Compound  Space group  Method  Remark  Result
SrAgNiAs2  I-4m2  MACE-MPA-0 (machine-learned potential)  without LO-TO splitting  maximum zone-center phonon frequency (no LO-TO splitting) 184 cm^-1
IrCo3Si4  R3  r2SCAN  -  compression modulus 249 GPa